{"formula": "MgWO4", "sg": "No. 63", "xc": "PBEsol+U", "remark": "doubtful", "average electron effective mass [mₑ]": 4.50}
{"formula": "CsSrF3", "sg": "Pm-3m", "xc": "DFT-PBE", "atomic volume [Å³ per atom]": 22.9}
{"formula": "Mn2NiAuSb2", "sg": "No. 160", "xc": "DFT-PBEsol", "ρ [g/cc]": 8.954, "mean nearest-neighbour distance [angstrom]": 2.551, "lattice parameter along the a axis [angstrom]": 4.283, "c-axis length [angstrom]": 21.34, "mean bond length between the Au site and its 8 nearest neighbours [angstrom]": 2.716}
{"formula": "ordered PbS0.25Se0.25Te0.5", "sg": "No. 25", "case": "under biaxial strain of +1.6% in the (010) plane", "xc": "LDA (VWN)", "calculated minimum direct band gap [eV]": 0.381}
{"formula": "ordered Ga0.5Al0.5As0.25P0.75", "sg": "No. 42", "case": "-1% uniaxial strain parallel to [010]", "xc": "PBE+D4", "average electron effective mass [mₑ]": 0.34}
{"formula": "ordered Ge0.75Si0.25O2", "sg": "No. 65", "xc": "DFT-PBE", "atomic volume [Å³ per atom]": 9.3}
{"formula": "Ag2CuSn", "sg": "P21/m", "case": "+4.5% biaxial strain in the (100) plane", "xc": "DFT (LDA)", "maximum first-shell bond length around silver [angstrom]": 3.366, "lattice strain perpendicular to the (100) planes [%]": -5.605}
{"formula": "Ge3S2Se", "sg": "No. 164", "xc": "DFT (LDA)", "B0 [GPa]": 74}
{"formula": "VZr2Se6", "sg": "No. 164", "xc": "rev-vdW-DF2", "ρ [g/cc]": 5.612, "mean nearest-neighbour distance [angstrom]": 2.636, "lattice parameter along the a axis [angstrom]": 3.661, "c-axis length [angstrom]": 18.02, "mean bond length between the Zr site and its 6 nearest neighbours [angstrom]": 2.678}
{"formula": "LaBiSc2O6", "sg": "No. 164", "xc": "DFT-PBEsol", "atomic volume [Å³ per atom]": 14.6}
{"formula": "CrGaS2Cl2", "sg": "Pmm2", "xc": "HSEsol", "calculated bandgap energy [eV]": 1.36}
{"formula": "ZrHfCN", "sg": "No. 160", "case": "at the lattice parameters of TiHfCN", "xc": "MS2", "calculated bandgap energy [eV]": 0.00}
{"formula": "ordered Mg0.5Zn0.5O", "sg": "No. 59", "xc": "DFT-PBEsol", "atomic volume [Å³ per atom]": 9.5}
{"formula": "Nb2CAs", "sg": "No. 26", "case": "pressurized to 4.5 GPa", "xc": "PET-MAD-S 1.6 (machine-learned potential)", "atomic volume [Å³ per atom]": 16.2}
{"formula": "In2GaTe2S2", "sg": "Pm", "xc": "PBE+D3(BJ)", "average DOS within approximately ±0.4 eV of the Fermi level [states/eV per atom]": 0.275}
{"formula": "ordered WS1.75Se0.25", "sg": "No. 6", "xc": "GFN1-xTB (tight binding)", "atomic volume [Å³ per atom]": 17.3}
{"formula": "CdSnSbBi", "sg": "Pmm2", "case": "-1% biaxial strain in the (100) plane", "xc": "rev-vdW-DF2", "remark": "doubtful", "energy relative to the unstrained structure [meV per atom]": 0.763}
{"formula": "HInO2", "sg": "No. 31", "case": "under biaxial strain of -3.6% in the (001) plane", "xc": "DFT-PBEsol", "average electron effective mass [mₑ]": 0.24}
{"formula": "Ga7PAs6", "sg": "No. 160", "case": "-3.6% biaxial strain parallel to (0001), zero out-of-plane strain", "xc": "DFT-PBE", "hole eff. mass (directional harmonic avg.) [mₑ]": 0.116, "energy relative to the unstrained structure [meV per atom]": 34.22, "half-trace of the in-plane stress tensor (compression negative) [GPa]": -6.931}
{"formula": "Sc2GaN3", "sg": "No. 71", "case": "+3.6% strain along the [100] axis, no transverse cell relaxation", "xc": "PET-OMat-S (machine-learned potential)", "remark": "without LO-TO splitting", "highest-frequency Γ mode without LO–TO splitting [cm-1]": 556}
{"formula": "Fe2ScIn3S8", "sg": "No. 166", "xc": "DFT (r2SCAN)", "calculated bandgap energy [eV]": 0.00}
{"formula": "Zn2STe", "sg": "P3m1", "case": "P3m1 order with 25% unlike pairs", "xc": "Stillinger-Weber (force field)", "atomic volume [Å³ per atom]": 24.1}
{"formula": "LiIn3", "sg": "No. 221", "xc": "DFT-PBE", "calculated bandgap energy [eV]": 0.00}
{"formula": "AgInAsCl", "sg": "No. 24", "case": "under biaxial strain of -2% in the (001) plane", "xc": "optB88-vdW", "atomic volume [Å³ per atom]": 28.4}